DFT results

## monoclinic hafnium oxide, Y–F complex (Y_{Hf}–F_{O}), charge +1, spin 1/2, on the O site with 3 Hf at a mean 2.08 Å, about C1 symmetry, nucleus: O with 2 Hf at 2.13 to 2.15 Å and 1 Y at 2.40 Å, with the most spin
HSE06 results
net p spin on the atom (in its PAW sphere): 0.604 electrons

## corundum (alumina), Ag on the Al site, charge 0, spin 1, about C3 symmetry, nucleus: O with 4 Al at 1.84 to 2.00 Å, 4.2 Å from the atom with the most spin, mean of 3 alike
HSE06 results
net p spin on the atom (in its PAW sphere): 0.010 electrons